Calculated properties

| formula | system | method | remark | Q_Bader of Al (ground state) [e] | Bader charge of Al with the core hole (hole charge included) [e] |
|---|---|---|---|---|---|
| bare amorphous Al2O3 | surface Al atom (bonded to 4 O, and to F of the adsorbate; 2.4 Å below the adsorbate-free surface's top heavy atom) beside intact adsorbed HF, coverage 0.90 per nm² | r2SCAN on r2SCAN+rVV10 geometries | one small patch, and a learned potential made the glass; at best metastable, as a reacted form is lower | 2.51 | 2.96 |